First-principles data

With CHGNet 0.3.0 (machine-learned potential), we obtain for ordered GaP0.5As0.5 [P3m1, #156] (at 3 GPa) a cell volume per atom of 21.2 Å³ per atom.
Calculations on CoNb3S6 [P6_322, #182] (-3% biaxial strain in the (0001) plane) with GFN1-xTB (tight binding) yield a cell volume per atom of 14.8 Å³ per atom.